formula & space group & system & functional & result \\
\hline
Sc$_4$NiIn$_3$ & P4/mmm & In-site Pb (Pb$_{In}$) (site 1 of 2), substitution level 1/12 & DFT-r2SCAN & DOS near E$_F$ (about ±0.4 eV) 0.517 states/eV per atom; spin polarisation near the Fermi level 20.54 %; largest local magnetic moment (spin contribution) 0.500 Bohr magnetons \\
Cd$_3$Se$_2$Te & Imm2 & (0 1 0) facet, t$_{film}$ = 6.6 Å & DFT (LDA) & ionization potential (IP) 5.5 eV \\